calcium digermanide in P3̄m1, No. 164
functional: DFT-PBEsol
Debye temperature ΘD from the average sound velocity: 294.9 K